{"compound": "Ge6SSe4Te", "space_group": "#156", "system": "neutral selenium antisite on the germanium site (site 6 of 6), calculated in a cell of 48 atoms", "method": "HSE06 hybrid DFT", "computed highest occupied to lowest unoccupied eigenvalue gap [eV]": 0.133, "net magnetic moment of the simulation cell (spin only) [μB]": 2, "maximum site-projected spin moment [μB]": 0.918}
{"compound": "Sc4S5Se", "space_group": "#12", "system": "calcium on the scandium site (next to 5 S and 1 Se), Ca doping level: 6.25%", "method": "DFT (PBEsol)", "computed highest occupied to lowest unoccupied eigenvalue gap [eV]": 0.000}
{"compound": "chalcopyrite cadmium germanium arsenide", "space_group": "#122", "system": "lead on the cadmium site, site fraction 1/8", "method": "HSE06 hybrid DFT", "computed highest occupied to lowest unoccupied eigenvalue gap [eV]": 0.000}
{"compound": "Ga5As2Sb3", "space_group": "#8", "system": "neutral arsenic vacancy (site 1 of 2), calculated in a cell of 30 atoms", "method": "vdW-DF3-opt1", "computed highest occupied to lowest unoccupied eigenvalue gap [eV]": 0.000}
{"compound": "FeTi2O5", "space_group": "Cmcm", "method": "HSE06 hybrid DFT", "computed highest occupied to lowest unoccupied eigenvalue gap [eV]": 1.944, "maximum site-projected spin moment [μB]": 3.550}
{"compound": "BaSiP2O8", "space_group": "#12", "system": "bromine on the oxygen site (4-fold site), site fraction 1/24", "method": "r2SCAN+rVV10", "computed highest occupied to lowest unoccupied eigenvalue gap [eV]": 1.552}
{"compound": "K2PdF3Cl", "space_group": "#38", "system": "neutral chlorine vacancy, calculated in a cell of 28 atoms", "method": "HSE06 hybrid DFT", "computed highest occupied to lowest unoccupied eigenvalue gap [eV]": 2.570, "net magnetic moment of the simulation cell (spin only) [μB]": 1, "maximum site-projected spin moment [μB]": 0.699}
{"compound": "NaBiF6", "space_group": "R-3", "method": "HSE06 hybrid DFT", "computed highest occupied to lowest unoccupied eigenvalue gap [eV]": 5.368}
{"compound": "YScGe2O7", "space_group": "#5", "system": "neutral germanium vacancy, calculated in a cell of 33 atoms", "method": "r2SCAN meta-GGA", "computed highest occupied to lowest unoccupied eigenvalue gap [eV]": 1.017}
{"compound": "rhombohedral indium(III) oxide", "system": "copper on the indium site, Cu doping level: 25%", "method": "HLE17", "computed highest occupied to lowest unoccupied eigenvalue gap [eV]": 0.871}
{"compound": "M'-YTaO4", "space_group": "P2/c", "system": "Na substituting for Ta, 25% Na", "method": "DD-r2SCANH", "computed highest occupied to lowest unoccupied eigenvalue gap [eV]": 3.432, "net magnetic moment of the simulation cell (spin only) [μB]": 4, "maximum site-projected spin moment [μB]": 0.848}
{"compound": "Ba3In2O5Se", "space_group": "#123", "system": "bismuth on the selenium site, site fraction 1/4", "method": "B3PW91", "remark": "doubtful: the step to a band edge, which was taken from another method's bands, may not hold here", "computed highest occupied to lowest unoccupied eigenvalue gap [eV]": 0.000}
{"compound": "Cd5Zn3S7Se", "space_group": "#156", "system": "phosphorus on the sulfur site (site 5 of 7), site fraction 1/21", "method": "HSE06 hybrid DFT", "computed highest occupied to lowest unoccupied eigenvalue gap [eV]": 0.000}
{"compound": "IrAs3", "space_group": "Im-3", "system": "P substituting for As, 1 in 24", "method": "DFT (PBEsol)", "computed highest occupied to lowest unoccupied eigenvalue gap [eV]": 0.192}
{"compound": "HfPtGe", "space_group": "#62", "system": "neutral germanium self-interstitial, calculated in a cell of 24 atoms", "method": "HSE06 hybrid DFT", "computed highest occupied to lowest unoccupied eigenvalue gap [eV]": 0.000}
{"compound": "lanthanum stannate (La2Sn2O7)", "space_group": "#227", "system": "praseodymium on the lanthanum site, site fraction 1/8", "method": "HSE06 hybrid DFT", "computed highest occupied to lowest unoccupied eigenvalue gap [eV]": 3.472, "net magnetic moment of the simulation cell (spin only) [μB]": 2, "maximum site-projected spin moment [μB]": 1.888}
{"compound": "SnPt3Se8", "space_group": "#12", "system": "antimony on the platinum site (site 1 of 2), site fraction 1/6", "method": "r2SCAN+D3(BJ)", "computed highest occupied to lowest unoccupied eigenvalue gap [eV]": 0.000}
{"compound": "LiScSi2O6", "space_group": "#15", "system": "phosphorus on the oxygen site (4-fold site), site fraction 1/24", "method": "LMBJ", "computed highest occupied to lowest unoccupied eigenvalue gap [eV]": 2.979}
{"compound": "HMnCl3", "space_group": "P-1", "system": "neutral Cl vacancy (site 2 of 3), 30-atom cell", "method": "HISS", "remark": "not the ground state", "computed highest occupied to lowest unoccupied eigenvalue gap [eV]": 2.213, "net magnetic moment of the simulation cell (spin only) [μB]": 29, "maximum site-projected spin moment [μB]": 4.613}
{"compound": "Ba2ScTaO6", "space_group": "P4/mmm", "system": "neutral Ta interstitial, 30-atom cell", "method": "r2SCAN meta-GGA", "computed highest occupied to lowest unoccupied eigenvalue gap [eV]": 0.000}
{"compound": "InGaAsSb", "space_group": "#31", "system": "lead on the gallium site, site fraction 1/8", "method": "rVV10", "computed highest occupied to lowest unoccupied eigenvalue gap [eV]": 0.000}
{"compound": "In2Al5P4As3", "space_group": "#160", "system": "neutral arsenic vacancy (site 1 of 3), calculated in a cell of 42 atoms", "method": "HSE06 hybrid DFT", "computed highest occupied to lowest unoccupied eigenvalue gap [eV]": 0.000, "maximum site-projected spin moment [μB]": 0.115}
{"compound": "In4GaAlAs6", "space_group": "#6", "method": "OFR2", "computed highest occupied to lowest unoccupied eigenvalue gap [eV]": 0.112}
{"compound": "Mg2ZnO3", "space_group": "Cmmm", "system": "Au substituting for Mg (site 1 of 3), 1 in 16", "method": "optB86b-vdW", "computed highest occupied to lowest unoccupied eigenvalue gap [eV]": 0.566}